* RhMn₂Cr (space group P4/mmm): r2SCAN nearest neighbours (Cr–Mn) 2.64 Å, nearest neighbours (Mn–Rh) 2.64 Å
* AuLaGe₂ (space group Cmcm): r2SCAN energy of formation -0.70 eV/atom
* Mn7PtN2 (space group P4/mmm): r2SCAN nearest neighbours (Mn–N) 1.97 Å, nearest neighbours (Mn–Mn) 2.77 Å, nearest neighbours (Mn–Pt) 2.77 Å
* La2H4Po (space group R-3m): r2SCAN shifted to the HSE06 gap refractive index at long wavelengths 2.77, electronic permittivity 7.70, refractive index at 589 nm 3.14, birefringence at long wavelengths 0.083, birefringence at 589 nm 0.102, onset of direct absorption at 1 per μm 2.44 eV
* Mg8AuZn2 (space group C2/m): r2SCAN plasma frequency 6.06 eV, rms Fermi velocity 9.60 ×10⁵ m/s, resistivity times mean free path 13.4 ×10⁻¹⁶ Ω m², lowest plasma frequency 5.83 eV, highest plasma frequency 6.38 eV, resistivity times mean free path along best axis 12.3 ×10⁻¹⁶ Ω m²
* Ga₂AuCa (space group Cmcm): r2SCAN energy of formation -0.63 eV/atom
* Mg2PdIn (space group P4/mmm): r2SCAN elastic constant (C11) 110 GPa, elastic constant (C12) 35.2 GPa, elastic constant (C13) 57.1 GPa, elastic constant (C33) 72.4 GPa, elastic constant (C44) 38.2 GPa, elastic constant (C66) 43.8 GPa
* Au₃RhZr₂ (space group P4mm): r2SCAN elastic constant (C11) 185 GPa, elastic constant (C12) 180 GPa, elastic constant (C13) 125 GPa, elastic constant (C33) 295 GPa, elastic constant (C44) 59.6 GPa, elastic constant (C66) 106 GPa
* Al₃CsP₆O₂₀ (space group Aea2): HSE06 theoretical band gap 7.48 eV
* Ga₂Pt₄Sr (space group P4₂/mnm): r2SCAN electrons per atom (filled shells, Pt 5d) 9.0, band centre from the Fermi level (filled shells, Pt 5d) -3.28 eV, electrons per atom (filled shells, Ga 4s) 1.3, band centre from the Fermi level (filled shells, Ga 4s) -7.15 eV, electrons per atom (filled shells, Ga 4p) 2.3, band centre from the Fermi level (filled shells, Ga 4p) -3.77 eV
* BiInPt₂Hf₂ (space group I-42d): r2SCAN + spin-orbit coupling valence spin splitting 15 meV, valence spin splitting coefficient α 0.12 eV Å, conduction spin splitting 34 meV, conduction spin splitting coefficient α 0.46 eV Å
* TiW7 (space group Im-3m): r2SCAN interband ε2 (3 eV) 19, interband ε2 (5 eV) 19